1. LaAl3(BO3)4 [R32], at 300 K: r2SCAN percentage ratio of third-order to harmonic forces under classical thermal sampling 12, Γ_4ph as a percentage of Γ_total for heat-carrying phonons 7, off-diagonal contribution to lattice thermal conductivity in percent 6
2. Sr3AgPtO6 [R-3c]: r2SCAN average phonon frequency of the Ag atoms 92 1/cm, average phonon frequency of the Sr atoms 138 1/cm, average phonon frequency of the Pt atoms 198 1/cm, average phonon frequency of the O atoms 372 1/cm